PET-OMat-S (machine-learned potential) gives PuPt2 (space group Fd-3m) a formation energy per atom of -0.90 eV per atom. In experiments on it, the formation enthalpy is -190 kJ/mol, or -0.656 eV/atom (298 K, Knudsen effusion mass spectrometry).
r2SCAN predicts that double perovskite MgLa₂GeO₆ (-2% biaxial strain in the (0001) plane) (remark: doubtful) has a hole effective mass (harmonic mean over directions) of 1.699 mₑ.
HSE06 predicts that Ir₄P₄Se₃S (space group R3) has a formation energy per atom of -0.86 eV per atom.
PBEsol predicts that Pt₄S (space group P-42₁c) has a formation energy per atom of 0.09 eV per atom.
PET-OMat-S (machine-learned potential) predicts that LiNbIrAl (space group P42/mmc) has a ΔE relative to the F-43m configuration of 165.1 meV per atom.
r2SCAN predicts that Hf₂Zr₆ON (space group Fm-3m) (+1% uniaxial strain along [110], other dimensions held) has a nearest-neighbor distance averaged over all atoms of 2.455 angstrom, a shortest bond length from N to its first coordination sphere of 2.257 angstrom and a longest center-to-vertex distance in the N coordination polyhedron of 2.268 angstrom.
PBEsol gives SrIrRhO₆ (space group P312) a volume per atom of 13.7 Å3/atom.
PBEsol gives Ba₇ScBi₂O₂ (space group I4/mmm) (on the lattice of Ba7GaBi2O2) a DOS within ~0.4 eV of EF of 0.899 states/eV per atom.